First-principles data

When Ba<sub>4</sub>PdAs<sub>2</sub> in Cc, monoclinic is calculated with AMSET without the carriers' screening of phonons (r2SCAN's bands fitted to HSE06's, with spin-orbit coupling), the μ<sub>e</sub> (AMSET, 600 K) is 4 cm²/Vs, the maximum n-type power factor at 600 K (AMSET) is 5.1 μW/(cm K²), the n-type Seebeck coefficient S (10¹⁹ cm⁻³, 600 K, AMSET) is -462 μV K⁻¹, the peak dimensionless figure of merit for electron carriers at 600 K with an assumed phonon thermal conductivity κ<sub>ph</sub> is 0.28, the μ<sub>e</sub> (AMSET, 600 K, second-best axis) is 3 cm²/Vs and the inverse electron lifetime due to polar phonons in the impurity-free crystal at 600 K is 313.9 per ps.
We ran AMSET without the carriers' screening of phonons (r2SCAN's bands fitted to HSE06's, with spin-orbit coupling) on Ba4PtBi2 in I-42d (temperature: 600, bands: hse06, carriers: electrons, doping: 19) and found that its μ<sub>e</sub> (AMSET, 600 K) is 13 cm²/Vs, its μ<sub>e</sub> (AMSET, 600 K, second-best axis) is 2 cm²/Vs, its polar optical phonon (POP) fraction of intrinsic electron scattering at 600 K is 94 %, its inverse electron lifetime due to polar phonons in the impurity-free crystal at 600 K is 262.4 per ps, its μ<sub>e</sub> (n = 10¹⁹ cm⁻³, 600 K, AMSET) is 13 cm²/Vs and its electrical conductivity at an electron concentration of 10¹⁹ cm⁻³ and 600 K (AMSET) is 23 S/cm.
We ran AMSET without the carriers' screening of phonons (r2SCAN's bands fitted to HSE06's, with spin-orbit coupling) on Li<sub>5</sub>BaYCdBi<sub>2</sub>Sb<sub>2</sub> in P3m1, trigonal (temperature: 600, bands: hse06, carriers: electrons, doping: 19) and found that its μ<sub>e</sub> (AMSET, 600 K) is 23 cm²/Vs, its μ<sub>e</sub> (AMSET, 600 K, second-best axis) is 29 cm²/Vs, its polar optical phonon (POP) fraction of intrinsic electron scattering at 600 K is 94 %, its inverse electron lifetime due to polar phonons in the impurity-free crystal at 600 K is 130.9 per ps, its μ<sub>e</sub> (n = 10¹⁹ cm⁻³, 600 K, AMSET) is 22 cm²/Vs and its electrical conductivity at an electron concentration of 10¹⁹ cm⁻³ and 600 K (AMSET) is 76 S/cm.
We ran AMSET without the carriers' screening of phonons (r2SCAN's bands fitted to HSE06's, with spin-orbit coupling) on AgHg2AlTe4 in I-42m (temperature: 600, bands: hse06, carriers: electrons, doping: 19) and found that its μ<sub>e</sub> (AMSET, 600 K) is 267 cm²/Vs, its μ<sub>e</sub> (AMSET, 600 K, second-best axis) is 272 cm²/Vs, its polar optical phonon (POP) fraction of intrinsic electron scattering at 600 K is 96 %, its inverse electron lifetime due to polar phonons in the impurity-free crystal at 600 K is 68.2 per ps, its μ<sub>e</sub> (n = 10¹⁹ cm⁻³, 600 K, AMSET) is 187 cm²/Vs and its electrical conductivity at an electron concentration of 10¹⁹ cm⁻³ and 600 K (AMSET) is 299 S/cm.
When InSbSe in Pnma, orthorhombic (temperature: 600, bands: hse06, carriers: electrons, doping: 19) is calculated with AMSET without the carriers' screening of phonons (r2SCAN's bands fitted to HSE06's, with spin-orbit coupling), the μ<sub>e</sub> (AMSET, 600 K) is 106 cm²/Vs, the μ<sub>e</sub> (AMSET, 600 K, second-best axis) is 81 cm²/Vs, the polar optical phonon (POP) fraction of intrinsic electron scattering at 600 K is 91 %, the inverse electron lifetime due to polar phonons in the impurity-free crystal at 600 K is 61.5 per ps, the μ<sub>e</sub> (n = 10¹⁹ cm⁻³, 600 K, AMSET) is 84 cm²/Vs and the electrical conductivity at an electron concentration of 10¹⁹ cm⁻³ and 600 K (AMSET) is 134 S/cm.
When BaMg<sub>2</sub>Bi<sub>2</sub> in Pnma, orthorhombic (temperature: 600, bands: hse06, carriers: electrons, doping: 19) is calculated with AMSET without the carriers' screening of phonons (r2SCAN's bands fitted to HSE06's, with spin-orbit coupling), the μ<sub>e</sub> (AMSET, 600 K) is 38 cm²/Vs, the μ<sub>e</sub> (AMSET, 600 K, second-best axis) is 15 cm²/Vs, the polar optical phonon (POP) fraction of intrinsic electron scattering at 600 K is 96 %, the inverse electron lifetime due to polar phonons in the impurity-free crystal at 600 K is 121.0 per ps, the μ<sub>e</sub> (n = 10¹⁹ cm⁻³, 600 K, AMSET) is 36 cm²/Vs and the electrical conductivity at an electron concentration of 10¹⁹ cm⁻³ and 600 K (AMSET) is 57 S/cm.
When Sn<sub>3</sub>TeSe<sub>2</sub> in Pnma, orthorhombic (temperature: 600, bands: hse06, carriers: electrons, doping: 19) is calculated with AMSET without the carriers' screening of phonons (r2SCAN's bands fitted to HSE06's, with spin-orbit coupling), the μ<sub>e</sub> (AMSET, 600 K) is 108 cm²/Vs, the μ<sub>e</sub> (AMSET, 600 K, second-best axis) is 106 cm²/Vs, the polar optical phonon (POP) fraction of intrinsic electron scattering at 600 K is 95 %, the inverse electron lifetime due to polar phonons in the impurity-free crystal at 600 K is 68.3 per ps, the μ<sub>e</sub> (n = 10¹⁹ cm⁻³, 600 K, AMSET) is 88 cm²/Vs and the electrical conductivity at an electron concentration of 10¹⁹ cm⁻³ and 600 K (AMSET) is 141 S/cm.
We ran AMSET without the carriers' screening of phonons (r2SCAN's bands fitted to HSE06's, with spin-orbit coupling) on Ba<sub>4</sub>Bi<sub>2</sub>O in I4mm, tetragonal and found that its μ<sub>e</sub> (AMSET, 600 K) is 38 cm²/Vs, its maximum n-type power factor at 600 K (AMSET) is 2.9 μW/(cm K²), its n-type Seebeck coefficient S (10¹⁹ cm⁻³, 600 K, AMSET) is -216 μV K⁻¹, its peak dimensionless figure of merit for electron carriers at 600 K with an assumed phonon thermal conductivity κ<sub>ph</sub> is 0.15, its μ<sub>e</sub> (AMSET, 600 K, second-best axis) is 51 cm²/Vs and its inverse electron lifetime due to polar phonons in the impurity-free crystal at 600 K is 177.1 per ps.
When γ-indium sesquiselenide is calculated with AMSET without the carriers' screening of phonons (r2SCAN's bands fitted to HSE06's, with spin-orbit coupling), the μ<sub>e</sub> (AMSET, 600 K) is 88 cm²/Vs, the maximum n-type power factor at 600 K (AMSET) is 4.1 μW/(cm K²), the n-type Seebeck coefficient S (10¹⁹ cm⁻³, 600 K, AMSET) is -175 μV K⁻¹, the peak dimensionless figure of merit for electron carriers at 600 K with an assumed phonon thermal conductivity κ<sub>ph</sub> is 0.19, the μ<sub>e</sub> (AMSET, 600 K, second-best axis) is 93 cm²/Vs and the inverse electron lifetime due to polar phonons in the impurity-free crystal at 600 K is 113.0 per ps.
When sulvanite-type copper vanadium telluride in P-43m, cubic (temperature: 600, bands: hse06, carriers: electrons, doping: 19) is calculated with AMSET without the carriers' screening of phonons (r2SCAN's bands fitted to HSE06's, with spin-orbit coupling), the μ<sub>e</sub> (AMSET, 600 K) is 29 cm²/Vs, the μ<sub>e</sub> (AMSET, 600 K, second-best axis) is 29 cm²/Vs, the polar optical phonon (POP) fraction of intrinsic electron scattering at 600 K is 90 %, the inverse electron lifetime due to polar phonons in the impurity-free crystal at 600 K is 42.0 per ps, the μ<sub>e</sub> (n = 10¹⁹ cm⁻³, 600 K, AMSET) is 20 cm²/Vs and the electrical conductivity at an electron concentration of 10¹⁹ cm⁻³ and 600 K (AMSET) is 32 S/cm.
When LuAgMgTe<sub>3</sub> in R3m, rhombohedral (temperature: 600, bands: hse06, carriers: electrons, doping: 19) is calculated with AMSET without the carriers' screening of phonons (r2SCAN's bands fitted to HSE06's, with spin-orbit coupling), the μ<sub>e</sub> (AMSET, 600 K) is 14 cm²/Vs, the μ<sub>e</sub> (AMSET, 600 K, second-best axis) is 22 cm²/Vs, the polar optical phonon (POP) fraction of intrinsic electron scattering at 600 K is 96 %, the inverse electron lifetime due to polar phonons in the impurity-free crystal at 600 K is 221.9 per ps, the μ<sub>e</sub> (n = 10¹⁹ cm⁻³, 600 K, AMSET) is 13 cm²/Vs and the electrical conductivity at an electron concentration of 10¹⁹ cm⁻³ and 600 K (AMSET) is 21 S/cm.
When TlCuHfSe<sub>3</sub> in Cmcm, orthorhombic (temperature: 600, carriers: electrons, doping: 19) is calculated with AMSET, without screening, in r2SCAN with spin-orbit coupling, the μ<sub>e</sub> (AMSET, 600 K) is 7 cm²/Vs, the n-type Seebeck coefficient S (10¹⁹ cm⁻³, 600 K, AMSET) is -495 μV K⁻¹ and the maximum n-type power factor at 600 K (AMSET) is 16.2 μW/(cm K²).
When Li<sub>5</sub>SrMgBi<sub>2</sub>Sb in R3m, rhombohedral (temperature: 600, bands: hse06, carriers: electrons, doping: 19) is calculated with AMSET without the carriers' screening of phonons (r2SCAN's bands fitted to HSE06's, with spin-orbit coupling), the μ<sub>e</sub> (AMSET, 600 K) is 25 cm²/Vs, the μ<sub>e</sub> (AMSET, 600 K, second-best axis) is 36 cm²/Vs, the polar optical phonon (POP) fraction of intrinsic electron scattering at 600 K is 91 %, the inverse electron lifetime due to polar phonons in the impurity-free crystal at 600 K is 139.9 per ps, the μ<sub>e</sub> (n = 10¹⁹ cm⁻³, 600 K, AMSET) is 24 cm²/Vs and the electrical conductivity at an electron concentration of 10¹⁹ cm⁻³ and 600 K (AMSET) is 38 S/cm.
When In<sub>3</sub>AsSe<sub>6</sub> in P-1, triclinic is calculated with AMSET without the carriers' screening of phonons (r2SCAN's bands fitted to HSE06's, with spin-orbit coupling), the μ<sub>e</sub> (AMSET, 600 K) is 34 cm²/Vs, the maximum n-type power factor at 600 K (AMSET) is 7.1 μW/(cm K²), the n-type Seebeck coefficient S (10¹⁹ cm⁻³, 600 K, AMSET) is -293 μV K⁻¹, the peak dimensionless figure of merit for electron carriers at 600 K with an assumed phonon thermal conductivity κ<sub>ph</sub> is 0.32, the μ<sub>e</sub> (AMSET, 600 K, second-best axis) is 34 cm²/Vs and the inverse electron lifetime due to polar phonons in the impurity-free crystal at 600 K is 145.5 per ps.
We ran AMSET without the carriers' screening of phonons (r2SCAN's bands fitted to HSE06's, with spin-orbit coupling) on RbTlIn<sub>2</sub>Se<sub>4</sub> in I422, tetragonal (temperature: 600, bands: hse06, carriers: electrons, doping: 19) and found that its μ<sub>e</sub> (AMSET, 600 K) is 8 cm²/Vs, its μ<sub>e</sub> (AMSET, 600 K, second-best axis) is 7 cm²/Vs, its polar optical phonon (POP) fraction of intrinsic electron scattering at 600 K is 97 %, its inverse electron lifetime due to polar phonons in the impurity-free crystal at 600 K is 426.3 per ps, its μ<sub>e</sub> (n = 10¹⁹ cm⁻³, 600 K, AMSET) is 8 cm²/Vs and its electrical conductivity at an electron concentration of 10¹⁹ cm⁻³ and 600 K (AMSET) is 13 S/cm.
When HfI<sub>2</sub> in P6<sub>3</sub>/mmc, hexagonal (temperature: 600, bands: hse06, carriers: electrons, doping: 19) is calculated with AMSET without the carriers' screening of phonons (r2SCAN's bands fitted to HSE06's, with spin-orbit coupling), the μ<sub>e</sub> (AMSET, 600 K) is 446 cm²/Vs, the μ<sub>e</sub> (AMSET, 600 K, second-best axis) is 420 cm²/Vs, the polar optical phonon (POP) fraction of intrinsic electron scattering at 600 K is 27 %, the inverse electron lifetime due to polar phonons in the impurity-free crystal at 600 K is 2.0 per ps, the μ<sub>e</sub> (n = 10¹⁹ cm⁻³, 600 K, AMSET) is 124 cm²/Vs and the electrical conductivity at an electron concentration of 10¹⁹ cm⁻³ and 600 K (AMSET) is 199 S/cm.